Simulation summary

bixbyite In2O3 in Ia-3, W on In's site next to a vacancy of In, charge +1, spin 1/2, on the In site with 6 O at a mean 2.18 Å and the In site with 6 O at a mean 2.19 Å, about C1 symmetry, nucleus: In with 6 O at 2.07 to 2.30 Å, 2.3 Å from the atom with the most spin by HSE06 (remark: this charge is never the stable one; the isotropic part lacks core polarization) → isotropic hyperfine coupling constant a_iso for ¹¹⁵In -147 MHz, ¹¹⁵In dipolar hyperfine coupling T (A∥ = A_iso + 2T) -1.83 MHz